Calculated properties

| crystal | symmetry | case | functional | remark | electron effective mass [electron masses] |
|---|---|---|---|---|---|
| GeHfSiO₆ | No. 1 | - | PW91 | - | 0.61 |
| magnesium tin oxide MgSn₅O₆ | No. 6 | 2D slab, 2-layer stack | PBE+D3(BJ) | - | 0.62 |
| GeSb2Se2Te2 | R3m | - | GGA-PBEsol | doubtful: the gap is so narrow that the bands may be inverted | 0.11 |
| ordered KPt₂Se₁.₅S₁.₅ | No. 8 | - | GGA-PBE | doubtful | 0.42 |
| ordered Hf₀.₅Ti₀.₅O₂ | No. 119 | - | GLLB-SC | doubtful | 1.08 |
| yttrium indium vanadium oxide YInV₂O₈ | No. 82 | - | PBE+U | - | 1.74 |
| cadmium manganese telluride CdMnTe₂ | No. 31 | - | GGA-PBE | not the ground state | 1.07 |
| Pb₂SnS₂Se | No. 156 | - | r2SCAN meta-GGA | doubtful | 0.14 |